Simulation summary

r2SCAN gives ZrMnAl (Amm2) an average Bader volume per Zr atom of 16.8 Å^3, an average Bader volume per Mn atom of 18.1 Å^3 and an average Bader volume per Al atom of 16.9 Å^3.

r²SCAN+rVV10 predicts that Sr₉Bi₃N₂ (P3̄m1) has an average Bader volume per Sr atom of 22.3 Å^3, an average Bader volume per Bi atom of 61.1 Å^3 and an average Bader volume per N atom of 20.5 Å^3.

r2SCAN gives Ca₃Y₂TaN₆ (C2/m) an average Bader volume per Ca atom of 11.9 Å^3, an average Bader volume per Y atom of 12.7 Å^3, an average Bader volume per Ta atom of 10.5 Å^3 and an average Bader volume per N atom of 15.8 Å^3.

r²SCAN+rVV10 predicts that BaAl (P6₃/mmc) has an average Bader volume per Ba atom of 51.8 Å^3 and an average Bader volume per Al atom of 31.8 Å^3.